DFT results

r2SCAN+rVV10 run on a shorted capacitor of tetragonal (P4mm) PbTiO3 (001) between Cr(001) electrodes, 17 cation planes thick, ending in TiO2, bcc Cr strained to fit the film, abrupt single-domain model, at the interface that the polarization points toward (remark: not checked against measurements) finished: surface density of contacts between the film's O and the electrode's Cr = 13.3 per nm², d_min(O_film–Cr_electrode) = 1.94 Å, mean separation of film O and electrode Cr atoms in contact across the interface = 1.94 Å, surface density of contacts between the film's Ti and the electrode's Cr = 33.2 per nm², d_min(Ti_film–Cr_electrode) = 2.63 Å, mean separation of film Ti and electrode Cr atoms in contact across the interface = 2.72 Å
r2SCAN run on a Si dangling bond (backed by three N) near the interface of Si3N4 on the polar faces of GaN, 5.1 Å into the amorphous Si3N4 from interface 2, the N face, (000-1), of GaN against Si3N4, total charge 0, reaction: among the atoms of Si-H + NH3, a step that breaks Si-H, Si-H and N-H and forms Si-H, Si-H and H-N (remark: one path at one site in one model; a more direct path may be much lower; not checked against measurements) finished: barrier for the forward reaction = 1.86 eV, reverse barrier = 1.86 eV